Simulation summary

We ran RPBE//r2SCAN+rVV10 on the reaction C2H5* → C2H5(g) (desorption of a radical) at a surface As adatom on otherwise clean InAs(111)B-2×2 (a neighbouring As bears nothing, 1.92 nm² cell) (remark: not checked against measurements) and found that its desorption reaction energy is 0.54 eV.
We ran RPBE//r2SCAN+rVV10 on the reaction CH3* → CH3(g) (desorption of a radical) at a surface C atom on diamond (110) (H-terminated apart from the reacting site) (H on an adjacent C, 1.07 nm² surface cell) (remark: not checked against measurements) and found that its desorption reaction energy is 2.18 eV.